[DFT (r2SCAN)] monoclinic InGaSb₂ [P2/m, monoclinic], constrained to the InAuSb₂ lattice: nearest-neighbor distance averaged over all atoms = 2.891 Å, ⟨d_NN⟩ (Ga site, 6-fold coordination) = 2.902 Å
[DFT-PBEsol] tetragonal CuAuSn [I4/mmm, tetragonal], (001)-plane biaxial strain: +1.5%, cell clamped out of plane (remark: without LO-TO splitting): ω_max(Γ) = 174 cm^-1
[GW (G0W0 from r2SCAN)] chalcopyrite zinc germanium arsenide [I4̄2d, tetragonal]: calculated min. direct gap = 1.112 eV [experiment: band gap = 1.15 eV]
[HSEsol] rhombohedral Al₅AsSb₄ [R3m, rhombohedral], at 3 GPa: calculated min. direct gap = 1.256 eV
[DFT (r2SCAN)] α-tin(II) sulfide, at 2 GPa (remark: without LO-TO splitting): ω_max(Γ) = 295 cm^-1
[PET-OMat-S+D3(BJ) (machine-learned potential)] HfSe2 [R-3m]: lattice thermal conductivity (κ_xx + κ_yy + κ_zz)/3 at 300 K = 7.049 W/m-K, lattice thermal conductivity perpendicular to the c axis at 300 K = 9.538 W/m-K, lattice thermal conductivity parallel to c (300 K) = 2.071 W/m-K, mean κ_lat of the monoisotopic crystal at T = 300 K = 7.108 W/m-K
[optB88-vdW] monoclinic La₂Ir₂Pd [C2/m, monoclinic]: electronic DOS in a window of about ±0.4 eV centered on the Fermi energy = 0.594 states/eV per atom
[PET-MAD-S 1.6 (machine-learned potential)] trigonal Al₃As₂Sb [P3m1, trigonal]: G_H = 34.81 GPa, Young's modulus (Voigt–Reuss–Hill average) = 88.03 GPa, elastic stiffness c11 = 110.7 GPa, elastic stiffness c12 = 42.09 GPa, elastic stiffness c13 = 30.07 GPa, elastic stiffness c33 = 135.3 GPa
[DFT (LDA)] orthorhombic Mn₂GaSi [Cmmm, orthorhombic]: electronic DOS in a window of about ±0.4 eV centered on the Fermi energy = 0.802 states/eV per atom, spin polarisation of the electronic states near the Fermi level = -43.48 %, largest local magnetic moment (spin contribution) = 1.806 Bohr magnetons
[MACE-MPA-0 (machine-learned potential)] monoclinic In₂Al₂PSbAs₂ [Pm, monoclinic]: G_H = 26.47 GPa, Young's modulus (Voigt–Reuss–Hill average) = 69.38 GPa, highest Γ-point phonon frequency of the simulation cell = 380.3 cm^-1, mixing energy relative to In₂Al₂PAs₃ and In₂Al₂PSb₃ in the Pmm2 structure = 14.03 meV/atom, Poisson's ratio (Hill) = 0.310, theoretical Vickers hardness (H_v, empirical model) = 3.997 GPa
[DFT (r2SCAN)] Zn2SSe [R3m], +1% biaxial strain in the (0001) plane: energy relative to the unstrained structure = 1.761 meV/atom, average in-plane normal stress (+ tensile, − compressive) = 1.447 GPa
[MGGAC] ThCr2Si2-type GdIr₂Si₂, (001)-plane biaxial strain: +2%, cell clamped out of plane: magnetic moment = 0.00 μB per atom
[DFT-PBEsol] tetragonal MgSc₂Cd [P4/mmm, tetragonal]: wavenumber of the lowest-lying optical phonon at the Brillouin zone centre (negative if imaginary) = 78.82 cm^-1, ab-plane electron-phonon resistivity at 300 K = 44.80 μΩ cm, phonon-limited resistivity along the c axis at 300 K = 25.16 μΩ cm, total EPC strength λ = 0.257, electron mean free path (EMFP) at 300 K = 4.987 nm
[hybrid DFT (HSE06)] tetragonal VMo₂ [I4/mmm, tetragonal]: electronic DOS in a window of about ±0.2 eV centered on the Fermi energy = 0.386 states/eV per atom, average Fermi velocity = 8.089 10⁵ m/s
[HISS] Y6Co4NiPd [I4/mmm], -2.4% uniaxial strain along [100]: calculated electronic band gap = 0.00 eV
[DFT-PBEsol] tetragonal Sc₂PN [P4/mmm, tetragonal], at 3 GPa (remark: without LO-TO splitting): ω_max(Γ) = 474 cm^-1